Simulation summary

| formula | symmetry | system | theory | remark | electron effective mass [m_e] |
|---|---|---|---|---|---|
| InHg2LiSe2S2 | P-4, no. 81 | +2% biaxial strain parallel to (001) | rSCAN | - | 0.13 |
| CsTlF2 | Amm2 | - | GGA-PBEsol | doubtful | 0.42 |
| GeBi2Te4 | R-3m | +2% biaxial strain in the (10-10) plane | LDA | doubtful | 0.14 |
| Li2LaSbTe3S | Pm | - | GGA-PBEsol | doubtful | 0.43 |
| Li2Ta2SeTe3 | P3m1 | at 1 GPa | r²SCAN | - | 0.46 |
| CuScBaSe3 | Cmcm, no. 63 | +1.5% uniaxial strain parallel to [100] | GGA-PBEsol | - | 0.69 |
| C20H10N2 | P-1, no. 2 | under 6 GPa | PBEsol+D3 | - | 2.30 |
| HfAl2BaO6 | R-3, no. 148 | - | GGA-PBEsol | - | 0.55 |
| Cu3K2RbP2 | R-3m, no. 166 | +1.5% uniaxial strain parallel to [11-20] | LDA | doubtful | 0.41 |
| C6H6O4 | P21 | at 1 GPa | r2SCAN+D3(BJ) | - | 2.14 |
| Sr3BaO3 | Imm2, no. 44 | -0.5% biaxial strain parallel to (001) | r²SCAN | doubtful | 0.34 |
| Bi2Si2O7 | C2/m, no. 12 | biaxially strained by +1% in the (001) plane, cell otherwise fixed | r²SCAN | - | 0.74 |